DFT results

Calculations on the (010) orthorhombic copper cadmium germanium selenide surface (13.7 Å film) with r2SCAN yield an ionization energy of 5.12 eV. Calculations on the (100) CuHg₂BS₄ surface (space group I4̄, #82) (13.6 Å film) with HSE06 yield an ionization energy of 6.23 eV. With HSEsol, we obtain for a sheet of As5P (space group Aem2) (2 layers) (remark: doubtful) an ionization energy of 4.56 eV. With r²SCAN+D3(BJ), we obtain for a two-dimensional crystal of ReSTe (space group P1̄, #2) (2 layers) an ionization energy of 5.17 eV. Calculations on the (100) surface of Cs2MnF2Cl4 (space group I4/mmm) (10.3 Å film) with HSE06 yield an ionization energy of 7.47 eV. Calculations on the (100) LaAgO surface (space group P4/nmm, #129) (12.0 Å film) with r2SCAN yield an ionization energy of 2.22 eV. Calculations on a thin (112̄0)-oriented layer of BaSrCuGe (about 9 Å thick (on the ordered crystal's own axes), with Ca for the outermost Ba) with r2SCAN yield an ionization energy of 2.99 eV. With HSE06, we obtain for the (001) surface of low-temperature orthorhombic NaCN (space group Pmmn) (14.6 Å film) an ionization energy of 8.15 eV. Calculations on the (112̄0) ZnHfN₂ surface (space group P3m1, #156) (4.8 Å film) with r2SCAN yield an ionization energy of 4.36 eV. Calculations on a (001) film of CaMgS2 (about 8 Å thick (on the ordered crystal's own axes)) with r2SCAN yield an ionization energy of 5.33 eV. With HISS, we obtain for Se substituting for S in a sheet of InBiS (1 in 12) an ionization energy of 5.33 eV. With rev-vdW-DF2, we obtain for a two-dimensional crystal of H₄Al₂Si₂O₉ (space group P1, #1) (1 layer) (remark: doubtful) an ionization energy of 8.44 eV.